Calculated properties

## Cl6RbSrTl (P312)
HSE06+BSE results
binding energy of the lowest zero-momentum exciton: 2.012 eV
excitation energy of the lowest-lying bright excitonic state: 2.353 eV

## BaWS4 (I41/a)
G0W0+BSE results
binding energy of the lowest zero-momentum exciton: 0.669 eV
excitation energy of the lowest-lying bright excitonic state: 2.581 eV

## AsF6Li (Fm-3m)
HSE06+BSE results
binding energy of the lowest zero-momentum exciton: 3.780 eV
excitation energy of the lowest-lying bright excitonic state: 5.578 eV
index of refraction at 589 nm (excitons included): 1.428

## Ba2LaNbO6 (R-3), +1.6% biaxial strain in the (0001) plane
HSE06+BSE results
remark: doubtful
binding energy of the lowest zero-momentum exciton: 0.737 eV
excitation energy of the lowest-lying bright excitonic state: 4.150 eV
index of refraction at 589 nm (excitons included): 2.245

## solid hydrogen peroxide (HO), at 4 GPa
HSE06+BSE results
binding energy of the lowest zero-momentum exciton: 3.535 eV
excitation energy of the lowest-lying bright excitonic state: 4.275 eV
index of refraction at 589 nm (excitons included): 1.635

## Mg2GeZnO4 (Pmm2), on the lattice of Mg2SnZnO4
G0W0+BSE results
binding energy of the lowest zero-momentum exciton: 0.515 eV
excitation energy of the lowest-lying bright excitonic state: 2.898 eV
index of refraction at 589 nm (excitons included): 2.465

## O2Si (Ibam), -2.4% uniaxial strain along [100]
HSE06+BSE results
binding energy of the lowest zero-momentum exciton: 1.119 eV
index of refraction at 589 nm (excitons included): 1.605
measured: unstrained O2Si (quartz, P3121): refractive index 1.544 (at 589 nm, birefringent); unstrained O2Si (α-quartz, P3121): exciton binding energy 0.6 eV (single crystal, approximate, absorption edge minus first exciton peak)

## La2O3 (C2/m)
HSE06+BSE results
remark: doubtful
binding energy of the lowest zero-momentum exciton: 0.547 eV
index of refraction at 589 nm (excitons included): 2.177
measured: La2O3 (phase not stated): refractive index 1.88 (at 525 nm, approximate, for 500-550 nm)